Compound & Symmetry & Case & Functional & Remark & E_form [eV] \\
\hline
tetragonal Mg₃Ag₁₂Al intermetallic & P4/mmm, #123 & Alᵢ (q = 0), 32-atom host supercell, chemical potentials taken from the elemental phases & MACE-MPA-0 (machine-learned potential) & - & 1.93 \\
rhombohedral Li₂CaAg₂As₂ (lithium calcium silver arsenide) & R3̄m, #166 & As_Ag (q = 0), 28-atom host supercell, chemical potentials taken from the elemental phases & LAK & doubtful: it includes the strain energy of another functional's geometry & 1.16 \\
trigonal MgCd₃Se₄ (magnesium cadmium selenide) & P3m1, #156 & V_Cd (q = 0) (site 3 of 3), 32-atom host supercell, chemical potentials taken from the elemental phases & LAK & doubtful: it includes the strain energy of another functional's geometry & 4.07 \\
Zr5Sb3S & P-31m & neutral Zr vacancy (17-fold site), 54-atom cell, from the pure elements & r²SCAN & - & 1.36 \\
tetragonal Ba₂PdAu₃Zn₄ intermetallic & P4̄m2, #115 & V_Au (q = 0) (4-fold site), 30-atom host supercell, chemical potentials taken from the elemental phases & r²SCAN & - & 1.17 \\
monoclinic Cd₆SSe₄Te & Cm, #8 & V_Cd (q = 0) (site 2 of 6), 36-atom host supercell, chemical potentials taken from the elemental phases & r²SCAN+D3(BJ)-ATM & - & 3.50 \\
orthorhombic LaYRu₂Zn intermetallic & Imm2, #44 & V_Y (q = 0), 30-atom host supercell, chemical potentials taken from the elemental phases & HSE06 & doubtful: it includes the strain energy of another functional's geometry & 3.02 \\
Sc4IrNiCu2 & R-3m & neutral Ir vacancy, 32-atom cell, from the pure elements & PET-OMAD-S (machine-learned potential) & - & 2.74 \\
tetragonal ScAgCr₂O₈ (scandium silver chromium oxide) & I4̄m2, #119 & V_O (q = 0) (3-fold site), 36-atom host supercell, chemical potentials taken from the elemental phases & PBEsol & - & 2.63 \\
hexagonal CaCo₆Sb₄ (calcium cobalt antimonide) & P6̄m2, #187 & V_Co (q = 0) (10-fold site), 33-atom host supercell, chemical potentials taken from the elemental phases & BLYP & doubtful: it includes the strain energy of another functional's geometry & -0.52 \\
orthorhombic Mg₂Rh intermetallic & Cmcm, #63 & Oᵢ (q = 0), magnesium-rich, 36 atoms/cell & PBEsol & - & -2.67 \\
tetragonal GeLa₂Pt₄Si₃ & P4̄m2, #115 & La_Pt (q = 0) (site 1 of 3), 30-atom host supercell, chemical potentials taken from the elemental phases & mBEEF & doubtful: it includes the strain energy of another functional's geometry & 2.32 \\
orthorhombic GeSi₁₃ & Imm2, #44 & V_Si (q = 0) (site 5 of 7), germanium-rich, 70 atoms/cell & SG4 & doubtful: it includes the strain energy of another functional's geometry & 3.33 \\
tetragonal RuCo₂CuAl₄ intermetallic & P4/mmm, #123 & V_Co (q = 0) (site 1 of 2), 32-atom host supercell, chemical potentials taken from the elemental phases & PET-OMat-S (machine-learned potential) & - & 1.18 \\
tetragonal BF₅Li₂ & I4₁/amd, #141 & V_B (q = 0), 32-atom host supercell, chemical potentials taken from the elemental phases & LAK & doubtful: it includes the strain energy of another functional's geometry & 14.72 \\
PdSi2P3 & Imm2 & neutral P vacancy (next to 1 Pd and 3 Si), 30-atom cell, from the pure elements & optB88-vdW & doubtful: it includes the strain energy of another functional's geometry & 2.36 \\
cubic Sr₃Ni₄Ge₄ (strontium nickel germanide) & I4̄3m, #217 & V_Sr (q = 0), 33-atom host supercell, chemical potentials taken from the elemental phases & MACE-MPA-0 (machine-learned potential) & - & 2.02 \\
tetragonal BiOS & I4/mmm, #139 & V_O (q = 0), 30-atom host supercell, chemical potentials taken from the elemental phases & r²SCAN+D3(BJ) & - & 3.70 \\
PSYZn & - & V_Zn (q = 0) in a sheet, 32-atom host supercell, chemical potentials taken from the elemental phases & GAM & - & 1.86 \\
tetragonal Ta₂MoRh₉ intermetallic & P4/mmm, #123 & V_Rh (q = 0) (site 2 of 4), 48-atom host supercell, chemical potentials taken from the elemental phases & r²SCAN+SOC & doubtful: it includes the strain energy of another functional's geometry & 2.85 \\
Hg2Zn2SeTe3 & P3m1 & neutral Zn vacancy (site 2 of 2), 32-atom cell, from the pure elements & PBEsol & - & 2.02 \\
rhombohedral YC₃O₆H₃ & R3m, #160 & V_C (q = 0), 26-atom host supercell, chemical potentials taken from the elemental phases & r²SCAN & - & 4.77 \\
tetragonal NbWCr₂ intermetallic & P4/mmm, #123 & V_Cr (q = 0), 32-atom host supercell, chemical potentials taken from the elemental phases & PBEsol & - & 2.59 \\
orthorhombic CaZrF₆ (calcium zirconium fluoride) & Cmme, #67 & Ca_Zr (q = 0), 32-atom host supercell, chemical potentials taken from the elemental phases & HSE06 & doubtful: it includes the strain energy of another functional's geometry & 10.95 \\
orthorhombic TaIrSi (tantalum iridium silicide) & Pnma, #62 & V_Ir (q = 0), 24-atom host supercell, chemical potentials taken from the elemental phases & MACE-MPA-0 (machine-learned potential) & - & 2.52 \\
cubic Sc₇In intermetallic & Fm3̄m, #225 & V_Sc (q = 0) (next to 12 Sc), scandium-rich, 32 atoms/cell & r²SCAN & - & 2.42 \\
TiCu2Ge & P4/mmm & neutral Cu-on-Ti antisite, 32-atom cell, from the pure elements & r²SCAN & - & 1.84 \\
tetragonal Ti₃RuCu₂ intermetallic & P4/mmm, #123 & V_Ti (q = 0) (next to 4 Cu and 4 Ru), 24-atom host supercell, chemical potentials taken from the elemental phases & N12 & doubtful: it includes the strain energy of another functional's geometry & 2.50 \\
Nb8RuAl3C4 & Imm2 & neutral Ru interstitial, 32-atom cell, from the pure elements & r²SCAN+SOC & doubtful: it includes the strain energy of another functional's geometry & 0.28 \\
tetragonal Sc₂CoNiGa₁₀ intermetallic & P4/mmm, #123 & Ga_Sc (q = 0), 28-atom host supercell, chemical potentials taken from the elemental phases & PBEsol & - & 3.15 \\
monoclinic Al₆AsNP₄ & Pm, #6 & V_P (q = 0) (site 1 of 4), 24-atom host supercell, chemical potentials taken from the elemental phases & PET-OMAD-S+D3(BJ) (machine-learned potential) & - & 3.12 \\
monoclinic BaAu₃Si (barium gold silicide) & C2/m, #12 & Si_Au (q = 0) (8-fold site), 30-atom host supercell, chemical potentials taken from the elemental phases & PBEsol & - & 0.84 \\